Simulation summary

r²SCAN+rVV10 gives LiSn3 (I4/mmm) an enthalpy of formation of -0.07 eV atom⁻¹.

r2SCAN gives PbCu2MgSe4 (I-4, #82) an enthalpy of formation of -0.55 eV atom⁻¹.

r2SCAN gives CaZnGe (P6_3/mmc, #194) an enthalpy of formation of -0.62 eV atom⁻¹.

r2SCAN predicts that LiAgTiF6 (P-31c, #163) has an enthalpy of formation of -3.04 eV atom⁻¹.

r2SCAN gives Ba2Ca(BO3)2 (C2/m, #12) an enthalpy of formation of -3.10 eV atom⁻¹.

r2SCAN gives TiCuAl (Amm2, #38) an enthalpy of formation of -0.37 eV atom⁻¹.

r2SCAN gives A15 Nb3Bi an enthalpy of formation of -0.05 eV atom⁻¹.

r2SCAN predicts that Ba4ZrO6 (I4/mmm, #139) has an enthalpy of formation of -3.13 eV atom⁻¹.

r2SCAN predicts that TmFe2Al (Pmma, #51) has an enthalpy of formation of -0.26 eV atom⁻¹.

r2SCAN predicts that CaMgS2 (R-3m) has an enthalpy of formation of -2.04 eV atom⁻¹.

r2SCAN predicts that Bi2Si2O7 (C2/m, #12) has an enthalpy of formation of -2.24 eV atom⁻¹.

r2SCAN predicts that Hf2Zn (I4/mmm, #139) has an enthalpy of formation of -0.20 eV atom⁻¹.

HSE06 gives Ag2BeSiTe4 (I-4, #82) an enthalpy of formation of -0.26 eV atom⁻¹.

r2SCAN gives Sr5Cr5O14 (R-3m) an enthalpy of formation of -2.72 eV atom⁻¹.

r2SCAN predicts that LiTaSiO5 (P21/c) has an enthalpy of formation of -2.99 eV atom⁻¹.

HSE06 predicts that La7InTa8O8N16 (Cm) has an enthalpy of formation of -1.90 eV atom⁻¹.